| Crystal | Case | Method | Remark | Energy of the activated complex relative to the reactant in the gas phase [eV] |
|---|---|---|---|---|
| the reaction NH3* → NH2* + H* on Mo(110) precovered with 7.1 NH per nm² | 1.12 nm² cell | RPBE//rev-vdW-DF2 | the layer has a lower arrangement that the search missed; counts from the reactant's rearranged layer; the search may have missed a lower arrangement of the layer; any barrier to entering the layer is left out | 0.57 |